Computed values

Crystal	Space group	Functional	Result	expt.
Pt4Te3SSe4	No. 8	rVV10	bulk modulus 52 GPa	-
Y2Ga2AlAs5	No. 160	r²SCAN	volume 26.9 Å³ per atom	-
FeV	Pm-3m	GGA-PBEsol	net moment 0.39 μB per atom	saturation moment per atom = 0.49 μB (CuZn type, 0 K, ordered state)
Be2Hg2SeS3	No. 6	r²SCAN	hole mass (harmonic mean over directions) 0.433 m_e; highest zone-centre vibration of the computed cell 572.7 cm⁻¹	-